DFT results

| Crystal | Case | Method | Remark | Minimum energy thermochemically required for the reaction at 0 K [eV] |
|---|---|---|---|---|
| gas-phase dissociative electron attachment e⁻ + nBuOH → CH3CH2CH2CHOH + H⁻ | parent molecule: 1-butanol | B2GP-PLYP-D3(BJ)//ωB97X-D3(BJ) | not checked against measurements | 3.41 |
| the gas-phase dissociative ionization e⁻ + Sn(OH)3 → Sn(OH)2⁺ + OH + 2 e⁻ | - | B2GP-PLYP-D3(BJ)//ωB97X-D3(BJ) | not checked against measurements | 11.20 |
| dissociative electron attachment to gas-phase GeH2Br2 yielding H⁻ and GeHBr2 | - | r2SCAN-D4//ωB97X-D3(BJ) | not checked against measurements | 2.49 |
| gas-phase dissociative electron attachment e⁻ + AlMe(nBu) → Al(nBu) + CH3⁻ | - | B2GP-PLYP-D3(BJ)//ωB97X-D3(BJ) | not checked against measurements | 1.94 |
| gas-phase dissociative electron attachment e⁻ + iPrOH → CH3CH(CH2)OH⁻ + H | parent molecule: isopropanol | CCSD(T)//ωB97X-D3(BJ) | not checked against measurements | 3.69 |
| the gas-phase ion-pair formation e⁻ + AlS → Al⁺ + S⁻ + e⁻ | - | B2GP-PLYP-D3(BJ)//ωB97X-D3(BJ) | not checked against measurements | 8.02 |
| gas-phase dissociative ionization e⁻ + 4-MeOC6H4NH2 → C6H6N (SMILES Nc1cc[c]cc1) + OCH3⁺ (rearranged) + 2 e⁻ | parent molecule: 4-methoxyaniline | B2GP-PLYP-D3(BJ)//ωB97X-D3(BJ) | this method's mean absolute error is over its lab check's limit | 11.47 |
| formation of the RhCl⁺/Cl⁻ ion pair in electron collisions with free RhCl2 molecules | - | PBE0-D3(BJ)//ωB97X-D3(BJ) | not checked against measurements | 8.61 |
| gas-phase dissociative ionization e⁻ + MgHEt → MgEt⁺ + H + 2 e⁻ | - | ωB97M-V//ωB97X-D3(BJ) | not checked against measurements | 9.38 |
| the gas-phase ion-pair formation e⁻ + Lu(OH)3 → Lu(OH)2⁺ + OH⁻ + e⁻ | - | r2SCAN-D4//ωB97X-D3(BJ) | not checked against measurements | 9.50 |
| gas-phase electron-impact dissociative ionization BCl2(OSiH3) + e⁻ → Cl⁺ + BCl(OSiH3) + 2e⁻ | - | CCSD(T)//ωB97X-D3(BJ) | not checked against measurements | 18.00 |
| gas-phase dissociative electron attachment e⁻ + Ir(acac)(chd) → Ir(acac)⁻ + chd | acac: acetylacetonato, chd: 1,3-cyclohexadiene | PBE0-D3(BJ)//ωB97X-D3(BJ) | not checked against measurements; a ground state's spin is unsure | 3.70 |
| gas-phase DI channel e⁻ + SnCl2I2 → 2e⁻ + SnClI2⁺ + Cl | - | ωB97M-V//ωB97X-D3(BJ) | not checked against measurements | 11.44 |
| gas-phase dissociative electron attachment e⁻ + Ta(NMe2)4 → Ta(NMe2)3⁻ + NMe2 | - | PBE0-D3(BJ)//ωB97X-D3(BJ) | not checked against measurements | 3.65 |
| gas-phase electron-impact dissociative ionization SnCl4(PH3) + e⁻ → Cl⁺ + SnCl3(PH3) + 2e⁻ | - | PBE0-D3(BJ)//ωB97X-D3(BJ) | not checked against measurements | 16.34 |
| the gas-phase dissociative ionization e⁻ + Zr(OtBu) → Zr⁺ + OtBu + 2 e⁻ | - | PBE0-D3(BJ)//ωB97X-D3(BJ) | not checked against measurements; an atom's spin-orbit lowering may be too small | 11.19 |
| the gas-phase dissociative ionization e⁻ + Mn(MeCp)(CO)3 → Mn(CO)3 + MeCp⁺ + 2 e⁻ | - | PBE0-D3(BJ)//ωB97X-D3(BJ) | the double hybrid and the other functionals disagree; a ground state's spin is unsure | 12.31 |
| dissociative electron attachment to gas-phase Y(SiH3)Cl2 yielding Cl⁻ and Y(SiH3)Cl | - | CCSD(T)//ωB97X-D3(BJ) | not checked against measurements | 1.89 |
| the gas-phase dissociative ionization e⁻ + Al(EtCp)Me2 → Al(EtCp)Me⁺ + CH3 + 2 e⁻ | - | PBE0-D3(BJ)//ωB97X-D3(BJ) | not checked against measurements | 8.06 |
| gas-phase dissociative electron attachment e⁻ + InMe(tBu) → In(tBu) + CH3⁻ | - | B2GP-PLYP-D3(BJ)//ωB97X-D3(BJ) | not checked against measurements | 1.11 |
| dissociative electron attachment to gas-phase COS yielding S⁻ and CO | - | CCSD(T)//ωB97X-D3(BJ) | not checked against measurements | 1.03 |
| gas-phase electron-impact dissociative ionization AlCl(OH2) + e⁻ → Cl⁺ + Al(OH2) + 2e⁻ | - | B2GP-PLYP-D3(BJ)//ωB97X-D3(BJ) | not checked against measurements; a structure keeps a stray imaginary mode | 18.02 |
| the gas-phase dissociative electron attachment e⁻ + SiMe2(nBu) → SiMe(nBu)⁻ + CH3 | - | r2SCAN-D4//ωB97X-D3(BJ) | not checked against measurements | 2.10 |
| the gas-phase ion-pair formation e⁻ + V(OMe)2 → V(OMe)⁺ + OCH3⁻ + e⁻ | - | CCSD(T)//ωB97X-D3(BJ) | not checked against measurements | 9.92 |
| dissociative electron attachment to gas-phase TaFCl3 yielding Cl⁻ and TaFCl2 | - | PBE0-D3(BJ)//ωB97X-D3(BJ) | not checked against measurements; a ground state's spin is unsure | 0.81 |
| dissociative electron attachment to gas-phase CFCl2I yielding F⁻ and CCl2I | - | r2SCAN-D4//ωB97X-D3(BJ) | not checked against measurements | 0.99 |
| formation of the CH⁺/H⁻ ion pair in electron collisions with free CH2 molecules | - | B2GP-PLYP-D3(BJ)//ωB97X-D3(BJ) | not checked against measurements | 14.59 |
| gas-phase dissociative electron attachment e⁻ + AsCl2(SMe) → AsCl2 + SMe⁻ | - | B2GP-PLYP-D3(BJ)//ωB97X-D3(BJ) | not checked against measurements | 0.76 |
| CN⁻ formation from gaseous HC3N by electron-induced ion-pair dissociation, leaving C2H⁺ | parent molecule: cyanoacetylene | PBE0-D3(BJ)//ωB97X-D3(BJ) | not checked against measurements | 14.35 |
| gas-phase DI channel e⁻ + CF2ClCF2Cl → 2e⁻ + CF2ClCF2⁺ + Cl | parent molecule: 1,2-dichlorotetrafluoroethane | CCSD(T)//ωB97X-D3(BJ) | - | 12.54 |
| PF3⁻ + RuH2(PF3) fragmentation channel in DEA to gaseous RuH2(PF3)2 | - | PBE0-D3(BJ)//ωB97X-D3(BJ) | not checked against measurements | 1.96 |
| gas-phase dissociative electron attachment e⁻ + PH2(NEt2) → PH(NEt2)⁻ + H | - | ωB97M-V//ωB97X-D3(BJ) | not checked against measurements | 2.36 |